Computed values

Q: What does DFT (LDA) give for C10H10Cl4N2Pt (space group C2/m) (at 3 GPa)?
A: The calculated energy band gap is 0.81 eV.

Task: estimate the DFT-r2SCAN result for ZrNbTi2V2Ru2 (space group P-4m2).
Answer: N(E) within ~0.4 eV of EF 0.766 states/eV per atom and largest local magnetic moment (spin contribution) 2.000 Bohr magnetons